Relaxed structures from a DFT study of F on O's site in a stack of monoclinic HfO2(010) between TiN(001) electrodes with 7.5 more O per nm²

They can include metastable forms and reference structures, such as a clean host or a free molecule. Learned potentials proposed many of the starting structures, and made any amorphous part.

A periodic cell (FHf56N60O127Ti60), relaxed in r2SCAN:
304
Lattice="10.59 0 0 3.6134 10.0883 0 0.1705 -0.6816 30.7804" pbc="T T T"
Ti 1.556 4.252 0.04
Ti 3.868 5.985 0.048
Ti 12.727 8.498 0.048
Ti 3.272 1.731 0.172
N 10.07 4.851 0.221
N 5.932 5.506 0.244
N 8.275 7.239 0.16
N 9.572 0.379 0.343
N 1.203 2.175 0.323
N 7.543 3.114 0.344
N 3.569 3.866 0.306
N 12.41 6.388 0.266
N 4.242 7.987 0.349
N 10.688 8.904 0.263
N 5.284 1.441 0.356
N 6.563 9.706 0.352
Ti 10 4.735 2.147
Ti 8.298 7.238 2.109
Ti 7.671 3.031 2.244
Ti 9.434 0.513 2.291
N 7.372 0.929 2.257
Ti 5.318 1.349 2.344
Ti 1.156 2.191 2.323
N 12.073 4.293 2.279
N 7.994 5.159 2.309
Ti 5.956 5.558 2.29
N 3.876 5.963 2.318
Ti 12.385 6.387 2.32
N 12.721 8.483 2.331
Ti 10.636 8.918 2.272
Ti 6.576 9.691 2.336
N 0.904 0.061 2.374
N 3.243 1.76 2.352
N 9.715 2.626 2.397
N 5.612 3.463 2.396
Ti 3.59 3.875 2.37
N 10.327 6.816 2.388
N 6.272 7.624 2.392
Ti 4.217 8.053 2.376
N 8.614 9.313 2.369
Ti 12.052 4.307 4.439
Ti 0.875 0.084 4.49
N 9.414 0.508 4.463
Ti 7.362 0.927 4.471
N 5.309 1.345 4.476
Ti 3.253 1.764 4.461
N 1.184 2.192 4.465
Ti 9.711 2.645 4.466
N 7.674 3.043 4.491
Ti 5.638 3.464 4.497
N 3.551 3.869 4.477
N 10.03 4.718 4.458
Ti 8.008 5.128 4.491
N 5.946 5.543 4.479
Ti 3.87 5.967 4.49
N 12.386 6.398 4.479
Ti 10.331 6.807 4.464
N 8.305 7.223 4.503
Ti 6.279 7.628 4.52
N 4.19 8.067 4.483
Ti 12.692 8.483 4.456
N 10.661 8.902 4.465
Ti 8.631 9.294 4.487
N 6.561 9.746 4.484
N 0.891 0.087 6.597
Ti 9.395 0.502 6.621
Ti 5.297 1.348 6.615
N 3.237 1.777 6.594
Ti 1.175 2.239 6.613
N 9.723 2.623 6.594
N 5.616 3.455 6.625
Ti 3.522 3.881 6.599
N 12.064 4.312 6.571
N 8.007 5.133 6.589
Ti 5.952 5.542 6.643
Ti 4.148 8.069 6.584
N 12.709 8.495 6.569
N 8.613 9.325 6.573
Ti 6.595 9.745 6.607
N 7.358 0.93 6.672
Ti 7.703 3.022 6.673
N 3.865 5.972 6.657
Ti 12.371 6.397 6.683
N 10.334 6.791 6.668
N 6.254 7.645 6.67
Ti 10.661 8.922 6.674
Ti 8.332 7.209 6.771
Ti 10.041 4.701 6.862
N 9.442 0.413 8.594
N 5.23 1.409 8.59
N 1.2 2.183 8.595
N 3.523 3.916 8.618
N 10.645 8.886 8.637
N 6.572 9.736 8.628
N 7.655 3.037 8.699
N 5.928 5.534 8.685
N 12.404 6.523 8.684
N 8.263 7.257 8.738
N 4.174 8.073 8.655
Ti 0.87 0.11 8.776
N 10.046 4.678 8.783
Ti 5.582 3.424 8.901
Ti 3.884 5.961 8.854
Ti 6.217 7.707 8.896
Ti 7.385 0.882 9.042
Ti 3.234 1.776 9.162
Ti 10.336 6.912 9.27
Ti 12.764 8.443 9.279
Ti 9.639 2.584 9.466
Ti 1.571 4.008 9.475
Ti 8.514 9.579 9.451
Ti 7.966 5.045 9.574
O 1.028 0.392 10.535
O 6.371 0.366 10.523
O 8.59 1.284 10.608
O 3.803 0.731 10.726
O 2.71 2.959 10.677
O 5.504 3.287 10.692
O 10.852 3.063 10.804
O 3.903 5.879 10.841
O 9.295 6.176 10.839
O 11.305 7.82 10.804
O 6.031 7.931 10.835
O 8.579 3.725 10.98
O 11.958 5.268 10.962
O 13.627 8.422 11.027
O 6.883 5.517 11.068
O 8.549 8.58 11.104
Hf 10.248 4.721 11.926
Hf 4.81 9.121 11.921
Hf 5.153 4.778 11.978
Hf 10.245 9.155 12.038
Hf 12.867 6.768 12.068
Hf 3.173 1.806 12.244
Hf 7.585 7.065 12.168
Hf 8.348 2.093 12.393
O 1.575 0.838 13.04
O 6.865 0.836 13.066
O 4.431 3.226 13.277
O 11.386 5.837 13.284
O 6.114 5.956 13.324
F 1.872 3.298 13.408
O 9.811 3.269 13.411
O 3.495 5.667 13.44
O 8.766 5.713 13.449
O 11.669 8.323 13.395
O 6.359 8.429 13.41
O 7.116 3.322 13.495
O 3.7 8.222 13.452
O 9.037 8.249 13.498
O 9.445 0.782 13.599
O 4.218 0.749 13.664
Hf 5.763 1.941 14.422
Hf 11.033 1.858 14.419
Hf 10.272 6.945 14.523
Hf 4.962 7.019 14.537
Hf 3.175 4.228 14.912
Hf 8.407 4.211 14.903
Hf 7.641 9.232 14.902
Hf 12.9 9.203 14.854
O 0.404 0.2 15.565
O 5.723 0.236 15.609
O 4.761 5.295 15.675
O 10.052 5.282 15.686
O 1.716 2.836 15.868
O 4.359 2.823 15.959
O 6.999 2.824 15.981
O 9.647 2.795 15.978
O 3.52 7.861 16.04
O 6.184 7.885 15.971
O 11.483 7.873 15.956
O 8.829 7.856 16.054
O 3.053 0.241 16.33
O 8.366 0.227 16.324
O 2.152 5.316 16.264
O 7.435 5.328 16.281
Hf 11.079 4.187 17.036
Hf 5.796 4.204 17.064
Hf 4.951 9.259 17.065
Hf 10.257 9.261 17.056
Hf 3.092 1.939 17.469
Hf 8.384 1.936 17.472
Hf 7.554 6.997 17.507
Hf 12.839 6.99 17.501
O 1.355 0.907 18.135
O 6.67 0.886 18.176
O 5.85 5.922 18.205
O 11.143 5.908 18.188
O 4.517 3.326 18.506
O 9.81 3.327 18.507
O 3.688 8.379 18.548
O 1.877 3.335 18.568
O 7.165 3.34 18.6
O 6.332 8.39 18.592
O 8.985 8.383 18.552
O 11.635 8.372 18.599
O 4.004 0.888 18.948
O 3.198 5.916 18.928
O 8.494 5.917 18.933
O 9.305 0.879 18.955
Hf 5.734 1.946 19.643
Hf 11.02 1.944 19.636
Hf 4.904 6.993 19.647
Hf 10.203 6.988 19.642
Hf 3.137 4.207 20.072
Hf 8.431 4.207 20.081
Hf 7.609 9.253 20.08
Hf 12.901 9.253 20.087
O 0.429 0.219 20.744
O 5.711 0.228 20.76
O 4.84 5.282 20.785
O 10.14 5.278 20.782
O 1.706 2.823 21.1
O 6.996 2.824 21.119
O 6.177 7.861 21.106
O 11.47 7.859 21.117
O 4.352 2.82 21.166
O 9.647 2.81 21.159
O 3.533 7.873 21.215
O 8.827 7.871 21.194
O 3.063 0.221 21.547
O 2.198 5.278 21.514
O 7.484 5.283 21.516
O 8.358 0.222 21.551
Hf 5.788 4.216 22.228
Hf 11.082 4.202 22.216
Hf 4.96 9.252 22.248
Hf 10.253 9.255 22.249
Hf 3.086 1.936 22.658
Hf 8.374 1.934 22.671
Hf 7.564 7.007 22.667
Hf 12.857 6.99 22.677
O 1.354 0.881 23.359
O 6.649 0.878 23.385
O 11.201 5.872 23.434
O 5.902 5.889 23.457
O 1.851 3.312 23.75
O 4.511 3.341 23.676
O 9.8 3.337 23.659
O 6.356 8.393 23.721
O 8.998 8.388 23.73
O 11.645 8.374 23.75
O 7.137 3.314 23.758
O 3.704 8.389 23.772
O 8.59 5.911 24.016
O 4.003 0.905 24.139
O 9.281 0.881 24.139
O 3.28 5.915 24.052
Hf 10.99 1.952 24.827
Hf 4.932 7.019 24.844
Hf 10.231 6.992 24.816
Hf 5.697 1.963 24.857
Hf 3.072 4.216 25.174
Hf 8.345 4.254 25.173
Hf 7.562 9.289 25.301
Hf 12.876 9.259 25.319
O 10.861 0.321 26.038
O 5.586 0.307 26.101
O 9.553 2.938 26.217
O 11.516 7.87 26.247
O 6.164 7.988 26.205
O 1.637 2.794 26.326
O 6.91 2.872 26.325
O 4.313 2.991 26.273
O 4.515 5.536 26.281
O 9.837 5.482 26.255
O 8.848 7.93 26.294
O 12.482 5.248 26.401
O 7.211 5.34 26.404
O 3.567 7.962 26.452
O 8.172 0.274 26.698
O 2.908 0.368 26.665
Hf 10.273 9.109 27.339
Hf 5.016 9.274 27.355
Hf 10.99 4.155 27.526
Hf 5.712 4.41 27.597
Hf 8.312 2.072 27.681
Hf 2.804 6.467 27.737
Hf 8.296 6.51 27.745
Hf 3.171 2.114 27.799
O 10.027 2.624 28.611
O 11.657 5.702 28.645
O 4.917 2.82 28.719
O 6.595 5.918 28.713
O 9.945 7.49 28.744
O 0.607 0.286 28.934
O 1.921 3.293 28.909
O 7.251 3.408 28.909
O 9.235 5.045 28.851
O 4.037 5.36 28.898
O 7.66 8.134 28.899
O 12.977 7.931 29.045
O 5.233 8.163 29.045
O 6.295 -0.157 29.113
O 3.281 0.752 29.2
O 8.503 0.808 29.251
Ti 10.236 1.382 30.027
Ti 10.567 6.125 30.145
Ti 8.866 8.612 30.216
Ti 6.41 7.061 30.26
Ti 8.183 4.355 30.424
Ti 5.744 2.844 30.479
Ti 4.799 9.266 30.559
Ti 7.442 0.311 30.71

A periodic cell (FHf56N60O127Ti60), relaxed in HSE06:
304
Lattice="10.59 0 0 3.6134 10.0883 0 0.1705 -0.6816 30.7804" pbc="T T T"
Ti 1.589 4.239 0.042
Ti 3.896 5.964 0.106
Ti 12.662 8.514 0.077
Ti 3.247 1.775 0.207
N 10.068 4.899 0.249
N 5.937 5.552 0.245
N 8.264 7.271 0.185
N 1.182 2.198 0.339
N 3.543 3.873 0.325
N 12.389 6.418 0.308
N 10.686 8.928 0.286
N 9.592 0.364 0.367
N 5.268 1.431 0.381
N 7.487 3.151 0.382
N 4.253 7.999 0.383
N 6.526 9.707 0.384
Ti 9.971 4.756 2.125
Ti 8.297 7.257 2.102
Ti 9.434 0.537 2.261
N 7.356 0.964 2.256
Ti 7.66 3.027 2.27
N 12.06 4.325 2.299
N 7.992 5.182 2.321
N 3.855 5.983 2.314
Ti 12.381 6.391 2.307
N 12.719 8.489 2.341
N 0.893 0.069 2.392
Ti 5.272 1.363 2.352
N 3.241 1.765 2.357
Ti 1.147 2.188 2.383
N 9.691 2.647 2.4
N 5.586 3.469 2.415
Ti 3.588 3.901 2.418
Ti 5.944 5.607 2.375
N 10.317 6.82 2.416
N 6.267 7.645 2.402
Ti 4.176 8.082 2.402
Ti 10.649 8.954 2.351
N 8.588 9.34 2.398
Ti 6.569 9.665 2.361
Ti 0.842 0.162 4.488
N 9.399 0.524 4.458
Ti 7.354 0.898 4.466
N 5.31 1.364 4.476
Ti 3.218 1.838 4.463
N 1.168 2.215 4.464
Ti 9.731 2.646 4.46
N 7.657 3.073 4.495
Ti 5.64 3.528 4.497
N 3.535 3.882 4.487
Ti 12.011 4.273 4.453
N 10.022 4.727 4.459
Ti 7.986 5.171 4.49
N 5.94 5.555 4.478
Ti 3.856 5.929 4.48
N 12.371 6.422 4.474
Ti 10.323 6.85 4.462
N 8.294 7.238 4.505
Ti 6.29 7.605 4.53
N 4.187 8.075 4.491
Ti 12.644 8.534 4.459
N 10.645 8.906 4.469
Ti 8.658 9.268 4.486
N 6.54 9.772 4.487
Ti 1.165 2.234 6.547
N 0.879 0.087 6.581
Ti 9.379 0.544 6.641
Ti 5.261 1.377 6.603
N 3.241 1.774 6.608
N 9.704 2.633 6.588
N 5.599 3.456 6.6
Ti 3.509 3.918 6.566
N 12.053 4.338 6.556
N 8.004 5.157 6.575
Ti 5.941 5.586 6.585
Ti 4.077 8.106 6.552
N 12.706 8.511 6.561
Ti 10.677 8.962 6.59
N 8.583 9.364 6.556
Ti 6.608 9.708 6.562
N 7.346 0.961 6.66
Ti 7.704 3.017 6.658
N 3.839 5.998 6.66
Ti 12.346 6.393 6.713
N 10.32 6.797 6.682
N 6.251 7.668 6.66
Ti 8.35 7.206 6.799
Ti 10.019 4.703 6.876
N 9.443 0.437 8.569
N 5.253 1.406 8.567
N 1.177 2.183 8.581
N 3.522 3.929 8.598
N 4.179 8.077 8.62
N 10.658 8.916 8.615
N 6.547 9.748 8.6
Ti 0.899 0.149 8.748
N 7.643 3.058 8.674
N 5.893 5.545 8.662
N 12.372 6.609 8.654
N 8.261 7.347 8.7
N 10.003 4.625 8.763
Ti 3.925 5.922 8.818
Ti 5.548 3.434 8.869
Ti 6.19 7.751 8.86
Ti 7.344 0.88 9.027
Ti 3.245 1.764 9.094
Ti 10.326 7.011 9.218
Ti 12.79 8.451 9.239
Ti 9.646 2.558 9.421
Ti 8.485 9.602 9.433
Ti 1.578 3.924 9.482
Ti 7.979 4.965 9.585
O 0.998 0.372 10.506
O 6.358 0.36 10.501
O 8.558 1.307 10.561
O 5.496 3.298 10.648
O 3.796 0.72 10.683
O 2.709 2.936 10.652
O 10.824 3.041 10.771
O 3.894 5.87 10.806
O 9.288 6.17 10.773
O 11.294 7.827 10.774
O 6.032 7.934 10.802
O 11.953 5.247 10.915
O 8.568 3.725 10.957
O 6.884 5.514 11.029
O 13.624 8.402 10.988
O 8.55 8.58 11.083
Hf 10.242 4.73 11.883
Hf 5.149 4.781 11.943
Hf 4.805 9.111 11.891
Hf 12.863 6.745 12.015
Hf 10.239 9.149 12.018
Hf 7.586 7.064 12.127
Hf 3.193 1.788 12.215
Hf 8.366 2.077 12.374
O 1.586 0.832 13.006
O 6.879 0.831 13.04
O 4.452 3.218 13.25
O 11.382 5.838 13.233
O 6.114 5.955 13.284
F 1.898 3.277 13.404
O 9.826 3.262 13.38
O 3.501 5.66 13.413
O 8.779 5.705 13.417
O 3.704 8.216 13.429
O 11.664 8.317 13.38
O 6.361 8.418 13.389
O 7.147 3.295 13.489
O 9.035 8.235 13.477
O 4.232 0.745 13.648
O 9.46 0.775 13.582
Hf 11.046 1.848 14.402
Hf 5.778 1.93 14.409
Hf 10.282 6.938 14.498
Hf 4.972 7.014 14.512
Hf 12.91 9.191 14.835
Hf 3.195 4.222 14.894
Hf 8.428 4.204 14.883
Hf 7.65 9.223 14.882
O 0.413 0.191 15.547
O 5.731 0.225 15.592
O 4.779 5.286 15.65
O 10.074 5.272 15.658
O 1.729 2.831 15.86
O 4.373 2.821 15.945
O 11.495 7.865 15.94
O 7.013 2.821 15.972
O 9.66 2.792 15.962
O 3.531 7.857 16.025
O 6.194 7.88 15.954
O 8.839 7.854 16.04
O 3.061 0.231 16.32
O 8.374 0.216 16.312
O 2.169 5.303 16.255
O 7.453 5.315 16.272
Hf 11.094 4.181 17.025
Hf 10.27 9.253 17.045
Hf 5.811 4.199 17.054
Hf 4.964 9.252 17.054
Hf 3.102 1.928 17.459
Hf 8.393 1.924 17.461
Hf 7.565 6.985 17.495
Hf 12.849 6.978 17.49
O 1.371 0.897 18.13
O 6.684 0.876 18.167
O 5.863 5.914 18.194
O 11.156 5.9 18.177
O 4.529 3.311 18.497
O 9.822 3.31 18.497
O 3.699 8.362 18.54
O 8.996 8.366 18.544
O 1.888 3.32 18.564
O 7.176 3.324 18.595
O 6.344 8.374 18.585
O 11.646 8.355 18.592
O 4.018 0.879 18.943
O 3.209 5.909 18.926
O 8.505 5.909 18.93
O 9.318 0.87 18.951
Hf 5.742 1.933 19.639
Hf 11.028 1.932 19.634
Hf 4.913 6.98 19.644
Hf 10.211 6.975 19.639
Hf 3.147 4.2 20.07
Hf 8.442 4.199 20.078
Hf 7.619 9.246 20.077
Hf 12.912 9.245 20.084
O 0.435 0.207 20.743
O 5.718 0.217 20.758
O 4.847 5.27 20.782
O 10.147 5.266 20.78
O 1.714 2.819 21.102
O 7.005 2.819 21.12
O 6.185 7.858 21.103
O 11.478 7.855 21.115
O 4.36 2.816 21.168
O 9.655 2.807 21.163
O 3.541 7.868 21.219
O 8.835 7.866 21.195
O 2.204 5.265 21.521
O 7.489 5.27 21.519
O 3.068 0.211 21.55
O 8.366 0.211 21.556
Hf 5.796 4.205 22.232
Hf 11.09 4.193 22.224
Hf 4.97 9.242 22.253
Hf 10.263 9.247 22.252
Hf 3.09 1.926 22.663
Hf 8.38 1.922 22.677
Hf 7.568 6.993 22.668
Hf 12.861 6.978 22.682
O 1.36 0.873 23.363
O 6.656 0.872 23.385
O 11.203 5.864 23.437
O 5.903 5.881 23.457
O 4.516 3.326 23.686
O 9.808 3.316 23.67
O 6.361 8.377 23.724
O 9.004 8.371 23.733
O 1.858 3.297 23.764
O 7.144 3.302 23.766
O 3.708 8.37 23.783
O 11.651 8.359 23.754
O 8.588 5.901 24.034
O 3.277 5.904 24.072
O 4.008 0.897 24.154
O 9.283 0.873 24.164
Hf 10.998 1.935 24.841
Hf 10.229 6.983 24.824
Hf 5.706 1.952 24.867
Hf 4.93 7 24.854
Hf 3.082 4.205 25.196
Hf 8.353 4.24 25.191
Hf 12.883 9.247 25.337
Hf 7.57 9.28 25.307
O 10.882 0.294 26.046
O 5.603 0.287 26.099
O 9.568 2.933 26.244
O 11.507 7.875 26.244
O 6.162 7.984 26.202
O 1.648 2.782 26.342
O 6.928 2.851 26.332
O 4.327 2.978 26.293
O 4.528 5.517 26.291
O 9.845 5.471 26.271
O 8.851 7.92 26.311
O 12.503 5.227 26.45
O 7.228 5.317 26.438
O 3.567 7.942 26.486
O 2.927 0.344 26.702
O 8.194 0.255 26.751
Hf 10.277 9.1 27.359
Hf 5.03 9.247 27.372
Hf 10.999 4.14 27.543
Hf 5.721 4.401 27.628
Hf 8.32 2.067 27.711
Hf 3.187 2.102 27.823
Hf 2.813 6.448 27.789
Hf 8.313 6.498 27.769
O 10.047 2.609 28.638
O 11.646 5.684 28.685
O 6.606 5.927 28.733
O 4.915 2.828 28.757
O 9.943 7.488 28.767
O 1.933 3.289 28.927
O 7.267 3.419 28.903
O 9.232 5.048 28.901
O 4.053 5.362 28.935
O 7.673 8.124 28.935
O 0.612 0.25 28.959
O 6.294 -0.162 29.134
O 12.965 7.91 29.089
O 5.258 8.153 29.082
O 3.283 0.767 29.245
O 8.49 0.854 29.328
Ti 10.275 1.349 30.013
Ti 10.544 6.075 30.159
Ti 8.883 8.612 30.207
Ti 6.419 7.02 30.287
Ti 5.673 2.861 30.54
Ti 8.083 4.331 30.461
Ti 4.824 9.212 30.594
Ti 7.387 0.365 30.756

A periodic cell (Hf56N60O128Ti60), relaxed in HSE06:
304
Lattice="10.59 0 0 3.6134 10.0883 0 0.1705 -0.6816 30.7804" pbc="T T T"
Ti 1.618 4.236 0.03
Ti 3.926 5.948 0.099
Ti 12.705 8.495 0.068
Ti 3.279 1.773 0.197
N 10.104 4.887 0.242
N 5.968 5.535 0.242
N 8.289 7.269 0.179
N 1.215 2.186 0.336
N 3.579 3.863 0.314
N 12.426 6.408 0.303
N 10.717 8.915 0.276
N 9.62 0.358 0.359
N 5.303 1.423 0.379
N 7.526 3.136 0.372
N 4.286 7.995 0.375
N 6.558 9.704 0.379
Ti 10.008 4.747 2.112
Ti 8.333 7.248 2.091
Ti 9.467 0.52 2.251
N 7.393 0.949 2.255
Ti 5.311 1.353 2.342
Ti 7.697 3.009 2.258
N 12.096 4.312 2.292
N 8.029 5.168 2.304
N 3.894 5.974 2.304
Ti 12.422 6.381 2.304
N 12.758 8.477 2.333
Ti 10.689 8.944 2.341
N 0.929 0.057 2.386
N 3.279 1.751 2.355
Ti 1.182 2.178 2.373
N 9.728 2.634 2.39
N 5.624 3.454 2.409
Ti 3.628 3.887 2.406
Ti 5.979 5.589 2.365
N 10.354 6.807 2.403
N 6.305 7.637 2.397
Ti 4.216 8.071 2.388
N 8.624 9.329 2.389
Ti 6.611 9.658 2.35
Ti 12.044 4.257 4.441
N 10.063 4.712 4.449
Ti 12.688 8.531 4.447
Ti 0.892 0.148 4.482
N 9.437 0.512 4.453
Ti 7.387 0.878 4.46
N 5.35 1.348 4.479
Ti 3.258 1.825 4.46
N 1.206 2.203 4.457
Ti 9.762 2.625 4.451
N 7.693 3.057 4.483
Ti 5.689 3.513 4.492
N 3.577 3.871 4.476
Ti 8.029 5.165 4.483
N 5.982 5.54 4.465
Ti 3.899 5.918 4.462
N 12.411 6.408 4.464
Ti 10.357 6.846 4.45
N 8.337 7.224 4.485
Ti 6.332 7.591 4.519
N 4.231 8.063 4.485
N 10.684 8.89 4.47
Ti 8.694 9.255 4.479
N 6.58 9.76 4.489
Ti 1.202 2.224 6.539
Ti 3.551 3.907 6.545
N 12.096 4.325 6.542
N 8.048 5.13 6.545
N 12.761 8.487 6.545
N 8.632 9.329 6.547
N 0.914 0.079 6.574
Ti 9.422 0.523 6.649
Ti 5.299 1.355 6.633
N 3.281 1.77 6.594
N 9.741 2.626 6.575
N 5.637 3.446 6.592
Ti 5.973 5.581 6.566
N 3.884 5.985 6.634
N 10.371 6.772 6.648
Ti 4.126 8.095 6.552
Ti 10.725 8.93 6.62
Ti 6.658 9.688 6.592
N 7.385 0.941 6.667
Ti 7.747 3.007 6.668
Ti 12.405 6.374 6.675
N 6.304 7.651 6.657
Ti 8.398 7.18 6.842
Ti 10.07 4.7 6.853
N 9.474 0.421 8.559
N 5.263 1.424 8.581
N 1.21 2.198 8.577
N 7.677 3.063 8.65
N 3.549 3.941 8.584
N 4.228 8.053 8.602
N 10.829 8.844 8.587
N 6.559 9.754 8.598
N 5.936 5.564 8.665
N 12.433 6.537 8.656
N 8.301 7.075 8.705
Ti 0.943 0.195 8.759
N 10.079 4.667 8.759
Ti 5.612 3.447 8.87
Ti 3.924 5.879 8.857
Ti 6.163 7.687 8.879
Ti 7.407 0.842 9.011
Ti 3.225 1.92 9.085
Ti 12.803 8.411 9.214
Ti 10.386 6.909 9.273
Ti 9.631 2.63 9.462
Ti 1.569 3.999 9.475
Ti 7.973 5.104 9.559
Ti 8.327 9.829 9.673
O 6.401 0.329 10.477
O 1.01 0.366 10.506
O 8.573 1.318 10.547
O 5.554 3.315 10.633
O 3.746 0.828 10.741
O 2.733 3.014 10.656
O 10.86 3.066 10.776
O 3.909 5.857 10.795
O 9.314 6.182 10.821
O 11.296 7.823 10.772
O 6.04 7.931 10.78
O 8.608 3.737 10.938
O 11.941 5.291 10.932
O 6.902 5.523 11.039
O 13.626 8.388 10.966
O 8.525 8.601 11.093
Hf 10.257 4.716 11.925
Hf 4.792 9.096 11.905
Hf 5.152 4.766 11.959
Hf 10.247 9.139 12.036
Hf 12.857 6.77 12.062
Hf 7.579 7.061 12.172
Hf 3.007 1.923 12.347
Hf 8.327 2.094 12.369
O 1.493 0.748 13.023
O 6.822 0.84 13.011
O 4.455 3.243 13.247
O 11.364 5.869 13.26
O 6.095 5.962 13.284
O 9.758 3.278 13.392
O 3.482 5.66 13.401
O 8.75 5.722 13.434
O 3.673 8.201 13.419
O 11.658 8.335 13.375
O 6.349 8.41 13.374
O 1.865 3.193 13.51
O 7.104 3.309 13.475
O 9.021 8.253 13.48
O 9.409 0.807 13.586
O 4.138 0.791 13.661
Hf 5.727 1.942 14.399
Hf 11.041 1.913 14.401
Hf 10.249 6.948 14.525
Hf 4.926 6.991 14.53
Hf 12.895 9.238 14.841
Hf 3.083 4.18 14.862
Hf 8.379 4.209 14.891
Hf 7.603 9.251 14.88
O 0.388 0.205 15.554
O 5.698 0.228 15.569
O 4.733 5.285 15.642
O 10.02 5.287 15.676
O 4.31 2.816 15.934
O 6.156 7.891 15.947
O 11.462 7.886 15.942
O 1.658 2.814 15.986
O 6.959 2.831 15.964
O 9.605 2.816 15.971
O 3.495 7.867 16.023
O 8.798 7.868 16.04
O 12.701 5.31 16.247
O 3.033 0.235 16.339
O 8.334 0.233 16.314
O 7.403 5.326 16.271
Hf 5.748 4.213 17.035
Hf 11.043 4.193 17.045
Hf 4.926 9.267 17.049
Hf 10.231 9.265 17.04
Hf 3.052 1.946 17.465
Hf 8.351 1.939 17.463
Hf 7.525 6.992 17.492
Hf 12.815 6.979 17.482
O 1.341 0.89 18.16
O 6.641 0.886 18.161
O 5.823 5.92 18.19
O 11.125 5.914 18.19
O 4.485 3.32 18.494
O 9.779 3.317 18.513
O 3.664 8.368 18.541
O 8.962 8.375 18.545
O 1.84 3.33 18.606
O 7.135 3.331 18.597
O 6.312 8.374 18.589
O 11.611 8.366 18.589
O 3.176 5.914 18.925
O 8.471 5.917 18.929
O 3.985 0.889 18.956
O 9.281 0.878 18.952
Hf 5.705 1.942 19.633
Hf 10.995 1.937 19.64
Hf 4.88 6.987 19.638
Hf 10.177 6.986 19.638
Hf 3.113 4.207 20.072
Hf 8.406 4.204 20.072
Hf 12.88 9.249 20.075
Hf 7.588 9.254 20.07
O 0.397 0.214 20.754
O 5.69 0.224 20.758
O 4.817 5.279 20.786
O 10.112 5.274 20.784
O 1.681 2.818 21.124
O 6.973 2.824 21.123
O 6.153 7.862 21.107
O 11.449 7.86 21.115
O 4.329 2.824 21.17
O 9.621 2.816 21.17
O 3.509 7.873 21.22
O 8.804 7.874 21.198
O 7.458 5.276 21.52
O 12.76 5.271 21.523
O 3.038 0.214 21.554
O 8.334 0.215 21.555
Hf 5.767 4.211 22.226
Hf 11.058 4.2 22.22
Hf 4.941 9.246 22.247
Hf 10.233 9.254 22.244
Hf 3.062 1.929 22.66
Hf 8.352 1.925 22.672
Hf 7.54 6.997 22.663
Hf 12.834 6.982 22.676
O 1.339 0.872 23.371
O 6.632 0.874 23.388
O 11.182 5.866 23.443
O 5.882 5.881 23.462
O 4.493 3.329 23.687
O 9.784 3.32 23.676
O 6.335 8.378 23.725
O 8.978 8.377 23.736
O 1.833 3.3 23.77
O 7.12 3.305 23.769
O 3.683 8.375 23.784
O 11.626 8.363 23.75
O 8.567 5.905 24.033
O 3.257 5.908 24.07
O 3.986 0.902 24.157
O 9.262 0.877 24.161
Hf 10.978 1.937 24.836
Hf 4.91 7.007 24.846
Hf 10.208 6.99 24.816
Hf 5.686 1.954 24.863
Hf 3.063 4.205 25.183
Hf 8.337 4.24 25.181
Hf 12.863 9.249 25.325
Hf 7.551 9.279 25.299
O 10.856 0.298 26.047
O 5.579 0.292 26.103
O 9.553 2.938 26.248
O 11.487 7.882 26.236
O 6.142 7.986 26.199
O 1.633 2.78 26.344
O 6.914 2.851 26.336
O 4.313 2.988 26.29
O 4.509 5.526 26.3
O 9.832 5.475 26.276
O 8.832 7.92 26.311
O 12.488 5.227 26.443
O 7.218 5.318 26.437
O 3.548 7.942 26.48
O 2.905 0.344 26.7
O 8.174 0.26 26.743
Hf 10.261 9.103 27.346
Hf 5.007 9.247 27.36
Hf 10.992 4.14 27.533
Hf 5.715 4.4 27.617
Hf 8.315 2.065 27.706
Hf 3.185 2.094 27.811
Hf 2.827 6.432 27.775
Hf 8.318 6.488 27.762
O 10.045 2.609 28.637
O 4.926 2.816 28.739
O 11.657 5.677 28.684
O 6.61 5.928 28.729
O 9.954 7.48 28.762
O 1.939 3.282 28.925
O 7.262 3.411 28.915
O 9.237 5.042 28.904
O 4.066 5.35 28.932
O 7.689 8.119 28.935
O 0.636 0.267 28.958
O 6.317 -0.171 29.135
O 13.001 7.895 29.084
O 5.278 8.169 29.079
O 3.317 0.764 29.241
O 8.516 0.836 29.315
Ti 10.29 1.359 30.012
Ti 10.563 6.08 30.147
Ti 8.899 8.602 30.206
Ti 6.437 7.022 30.274
Ti 5.712 2.852 30.51
Ti 8.109 4.32 30.465
Ti 4.853 9.228 30.587
Ti 7.422 0.336 30.74
